Calculated properties

When the H-O pair (interstitial H and interstitial O) in Cu in Fm-3m (108-site supercell) is calculated with RPBE on rescaled r²SCAN geometries (remark: not checked against measurements; only an order of magnitude, with no vibrational entropy), the log10 of the equilibrium association constant K = [XY]/([X][Y]) in dilute solution at 100 °C (pair and free-solute concentrations per host atom) is 1.9 and the log10 of the equilibrium association constant K = [XY]/([X][Y]) in dilute solution at 400 °C (pair and free-solute concentrations per host atom) is 1.8.
When a pair of Al atoms, each substituting for Ru, in Ru in P6₃/mmc (96-site supercell) is calculated with RPBE on rescaled r²SCAN geometries (remark: not checked against measurements; the interaction reaches far, so further shells and periodic images may matter; only an order of magnitude, with no vibrational entropy), the log10 of the equilibrium association constant K = [XY]/([X][Y]) in dilute solution at 100 °C (pair and free-solute concentrations per host atom) is 2.0 and the log10 of the equilibrium association constant K = [XY]/([X][Y]) in dilute solution at 400 °C (pair and free-solute concentrations per host atom) is 1.5.
When the Ti_Al-N_i pair in Al in Fm3̄m (108-site supercell) is calculated with PBEsol on rescaled r²SCAN geometries (remark: not checked against measurements; takes r2SCAN's k-mesh correction, which is too large for this functional; the interaction reaches far, so further shells and periodic images may matter; only an order of magnitude, with no vibrational entropy), the log10 of the equilibrium association constant K = [XY]/([X][Y]) in dilute solution at 100 °C (pair and free-solute concentrations per host atom) is 3.0 and the log10 of the equilibrium association constant K = [XY]/([X][Y]) in dilute solution at 400 °C (pair and free-solute concentrations per host atom) is 2.1.
We ran r²SCAN on the Ti_Mo-C_i pair in Mo in Im3̄m (108-site supercell) (remark: not checked against measurements; the interaction reaches far, so further shells and periodic images may matter; only an order of magnitude, with no vibrational entropy) and found that its log10 of the equilibrium association constant K = [XY]/([X][Y]) in dilute solution at 100 °C (pair and free-solute concentrations per host atom) is 4.6 and its log10 of the equilibrium association constant K = [XY]/([X][Y]) in dilute solution at 400 °C (pair and free-solute concentrations per host atom) is 2.8.
When the Ti-Ti pair (Ti on Al's site) in NiAl in Pm-3m (CsCl type structure, 108-site supercell) is calculated with PBEsol on rescaled r²SCAN geometries (remark: not checked against measurements; may not be converged with the k-mesh; only an order of magnitude, with no vibrational entropy), the log10 of the equilibrium association constant K = [XY]/([X][Y]) in dilute solution at 100 °C (pair and free-solute concentrations per host atom) is 1.6 and the log10 of the equilibrium association constant K = [XY]/([X][Y]) in dilute solution at 400 °C (pair and free-solute concentrations per host atom) is 1.4.
When the In-Rh pair (In on Ag's site and Rh on Ag's site) in Ag in Fm-3m (108-site supercell) is calculated with r²SCAN (remark: not checked against measurements; only an order of magnitude, with no vibrational entropy), the log10 of the equilibrium association constant K = [XY]/([X][Y]) in dilute solution at 100 °C (pair and free-solute concentrations per host atom) is 4.0 and the log10 of the equilibrium association constant K = [XY]/([X][Y]) in dilute solution at 400 °C (pair and free-solute concentrations per host atom) is 2.7.
We ran r²SCAN on the Al_Ir-N_i pair in Ir in Fm3̄m (108-site supercell) (remark: not checked against measurements; the interaction reaches far, so further shells and periodic images may matter; only an order of magnitude, with no vibrational entropy) and found that its log10 of the equilibrium association constant K = [XY]/([X][Y]) in dilute solution at 100 °C (pair and free-solute concentrations per host atom) is 7.7 and its log10 of the equilibrium association constant K = [XY]/([X][Y]) in dilute solution at 400 °C (pair and free-solute concentrations per host atom) is 4.5.
We ran r²SCAN on the Ti-H pair (Ti on Al's site and interstitial H) in CuAl2 in I4/mcm (θ phase structure, 96-site supercell) (remark: not checked against measurements; the interaction reaches far, so further shells and periodic images may matter; only an order of magnitude, with no vibrational entropy) and found that its log10 of the equilibrium association constant K = [XY]/([X][Y]) in dilute solution at 100 °C (pair and free-solute concentrations per host atom) is 3.4 and its log10 of the equilibrium association constant K = [XY]/([X][Y]) in dilute solution at 400 °C (pair and free-solute concentrations per host atom) is 2.5.
When the Al_Rh-C_i pair in Rh in Fm3̄m (108-site supercell) is calculated with r²SCAN (remark: not checked against measurements; only an order of magnitude, with no vibrational entropy), the log10 of the equilibrium association constant K = [XY]/([X][Y]) in dilute solution at 100 °C (pair and free-solute concentrations per host atom) is 2.6 and the log10 of the equilibrium association constant K = [XY]/([X][Y]) in dilute solution at 400 °C (pair and free-solute concentrations per host atom) is 2.0.